Calculated properties

Compound & Symmetry & Case & Functional & Remark & Result \\
\hline
BaLaMnO$_4$ & I4mm & - & DFT (PBEsol) & - & D(E) averaged from about 0.2 eV below to about 0.2 eV above E$_F$ 0.167 states/eV per atom; spin polarization P close to the Fermi level 47.80 %; largest atomic spin magnetic moment 3.486 μB \\
D022 TaPd3 & I4/mmm & +2.4% uniaxial strain along [100] & WC & - & D(E) averaged from about 0.2 eV below to about 0.2 eV above E$_F$ 0.375 states/eV per atom; mean carrier speed at the Fermi energy 5.137 10⁵ m/s \\
ZrAgZn$_2$ & Fm$\bar{3}$m & - & N12-SX & - & D(E) averaged from about 0.2 eV below to about 0.2 eV above E$_F$ 0.338 states/eV per atom; mean carrier speed at the Fermi energy 7.026 10⁵ m/s \\
Zr$_2$BP & Cmcm & - & rev-vdW-DF2 & - & D(E) averaged from about 0.2 eV below to about 0.2 eV above E$_F$ 0.361 states/eV per atom \\
Co3Zn4 & R-3m & - & r2SCAN+rVV10 & doubtful: the cells may differ in a second way, such as a distortion that only some of them made, so their differences needn't come from the stated change & D(E) averaged from about 0.2 eV below to about 0.2 eV above E$_F$ 0.543 states/eV per atom \\
CoNi$_2$Sn & P4/mmm & lattice fixed to that of RhNi$_2$Sn & DFT-LDA & - & D(E) averaged from about 0.2 eV below to about 0.2 eV above E$_F$ 1.295 states/eV per atom; mean carrier speed at the Fermi energy 1.382 10⁵ m/s; spin polarization P close to the Fermi level -70.34 %; largest atomic spin magnetic moment 0.852 μB \\
AlSb (aluminium antimonide) & Cm & - & r2SCAN meta-GGA & doubtful & D(E) averaged from about 0.2 eV below to about 0.2 eV above E$_F$ 0.244 states/eV per atom \\
NiAgAl$_2$ & Fm$\bar{3}$m & - & PBEsol+SOC & - & D(E) averaged from about 0.2 eV below to about 0.2 eV above E$_F$ 0.230 states/eV per atom \\